Simulation summary

r²SCAN predicts that trigonal U2O2Se (P-3m1) has a volume of 18.8 Å³ per atom.

HSE06 predicts that LiAlSi4O10 (P2/c) has a calculated band-gap energy of 7.25 eV.

r²SCAN predicts that hexagonal Ti5CuSb3 (P6_3/mcm) has a stiffness matrix element C11 of 240 GPa, a stiffness matrix element C12 of 88.7 GPa, a stiffness matrix element C13 of 60.0 GPa, a stiffness matrix element C33 of 261 GPa and a stiffness matrix element C44 of 66.1 GPa.

r2SCAN shifted to the HSE06 gap predicts that monoclinic ordered In0.75Ga0.25N (Cm) has a real part of the refractive index for E ∥ b at 589 nm of 2.51, a principal refractive index at 589 nm (axis inclined 13° to c) of 2.56 and a refractive index at 589 nm for light polarized at 41° to a of 2.60.